Formula  System  Method  Remark  Result
the aqueous cleavage of the Si-Br bond of Si(SiH3)3-Br (a cluster model of silicon after a halogen's etch) by HO2⁻ (keeping its O-O bond)  3 further explicit waters, etchant at 1 mol/L, associative path  ωB97M-V/SMD//B3LYP-D4  this method missed its lab check; no saddle was found, so a constrained structure stands in for it; in ωB97M-V/SMD it lies below a neighboring minimum, so is no barrier from that side  activation free energy from the separated reactants to the first transition state (Si–O bond formation) at 25 °C 22.0 kJ mol⁻¹
the aqueous cleavage of the Ge-Ge bond of Ge(OH)3-GeH3 (a cluster model of germanium) by HF  3 further explicit waters, etchant at 1 mol/L, associative path  PBE0-D3(BJ)/SMD//B3LYP-D4  this method missed its lab check; in ωB97M-V/SMD it lies below a neighboring minimum, so is no barrier from that side  relative Gibbs energy of TS1 (Ge-F bond forming and H transfer, 25 °C, separated reactants taken as zero) 44.7 kJ mol⁻¹; free energy of the second transition state (Ge–Ge bond breaking) with respect to the isolated reactants at 25 °C 151.9 kJ mol⁻¹; G(TS3, H transfer) − G(isolated reactants) at 25 °C 137.6 kJ mol⁻¹
the aqueous cleavage of the Si-O bond of SiF3-OGe(OH)3 (a cluster model of SiGe's oxide) by HF2⁻  3 further explicit waters, etchant at 1 mol/L, associative path  ωB97M-V/C-PCM//B3LYP-D4  this method missed its lab check; no saddle was found, so a constrained structure stands in for it  activation free energy from the separated reactants to the first transition state (Si–F bond formation) at 25 °C 12.7 kJ mol⁻¹
reaction of HF with Si(OSiH₃)F₂–OSiH₃ (model compound for SiO₂) that cleaves the Si–O linkage in aqueous solution  1 further explicit water, etchant at 1 mol/L, associative path  ωB97M-V/C-PCM//B3LYP-D4  this method missed its lab check; in ωB97M-V/SMD it lies below a neighboring minimum, so is no barrier from that side  relative Gibbs energy of TS1 (Si-F bond forming and H transfer, 25 °C, separated reactants taken as zero) 61.9 kJ mol⁻¹
aqueous reaction of H₃PO₄ with SiF₃-OB(OH)₂ (a model cluster for borosilicate glass) that breaks the Si–O bond  plus 3 explicit H2O, etchant conc. 1 M, proceeding associatively  ωB97M-V/SMD//B3LYP-D4  this method missed its lab check; in ωB97M-V/SMD it lies below a neighboring minimum, so is no barrier from that side  activation free energy from the separated reactants to the first transition state (Si–O bond formation) at 25 °C 27.2 kJ mol⁻¹; G(TS3, H transfer) − G(isolated reactants) at 25 °C 9.1 kJ mol⁻¹; ΔG(isolated reactants → H-transfer TS4) at 25 °C 21.0 kJ mol⁻¹; Gibbs energy of the fifth transition state relative to the separated reactants (Si-O breaks and H transfer, 25 °C) 24.2 kJ/mol
aqueous cleavage of the Si-Si bond of Si(OH)-Si under the dimer of a nine-atom cage cut from Si(100) and capped with H (a cluster model of silicon) by HF  plus 3 explicit H2O, etchant conc. 1 M, proceeding associatively  PBE0-D3(BJ)/SMD//B3LYP-D4  this method missed its lab check; in ωB97M-V/SMD it lies below a neighboring minimum, so is no barrier from that side  Gibbs energy change at 25 °C on going from the separated reactants to transition state 1 (Si-F formation accompanied by 2 H transfers) 53.6 kJ mol⁻¹
aqueous-phase hydrolytic cleavage of the Si–F bond of SiH₃-F with H₃O⁺ as the acid  plus 3 explicit H2O, etchant conc. 1 M, proceeding associatively  PBE0-D3(BJ)/SMD//B3LYP-D4  this method missed its lab check; no saddle was found, so a constrained structure stands in for it; probably too high, as the hydronium must stay beside the bond  activation free energy from the separated reactants to the first transition state (Si–O bond formation) at 25 °C 51.1 kJ mol⁻¹
aqueous cleavage of the Ge-Ge bond of GeH3-GeH3 (a cluster model of germanium) by water  direct mechanism in pure water, no adduct, 3 extra explicit H2O  r²SCAN-D4/SMD//B3LYP-D4  this method missed its lab check; no saddle was found, so a constrained structure stands in for it  Gibbs energy at 25 °C of transition state 1 (Ge–O formation with Ge–Ge scission) with respect to the infinitely separated reactants 165.3 kJ mol⁻¹